Computed values

Ge5C7 in Cm
functional: PBEsol
ΔEf: 0.98 eV atom⁻¹

Mg4CdHgTe6 in P1
functional: r2SCAN
ΔEf: -0.83 eV atom⁻¹

Ag2RbTe2Tl in P-3m1, #164
functional: TASK
harmonic mean of the directional hole effective masses: 0.402 m_e

C6H10N2O4 in Ibam
functional: r²SCAN+D3(BJ)
frequency of the lowest Γ-point optical mode (negative values denote imaginary frequencies): 68.07 1/cm

ordered W0.6Mo0.4Ru in P4/mmm, #123
functional: r²SCAN+D3(BJ)
DOS near EF (about ±0.2 eV): 0.942 states/eV per atom

In4Al2NAs5 in P3m1, -1% biaxial strain in the (0001) plane
functional: N12
ΔE vs. the undeformed cell: 2.135 meV per atom
avg. in-plane stress (+ = tension): -1.359 GPa

ordered Sn0.25Si0.75O2 in Cmmm, #65
functional: QSGW
calculated bandgap energy: 7.10 eV

CO2 (carbon dioxide) in Fm-3m, #225
functional: SevenNet-0 (machine-learned potential)
remark: doubtful: it includes the strain energy of another functional's geometry
ΔEf: 1.95 eV atom⁻¹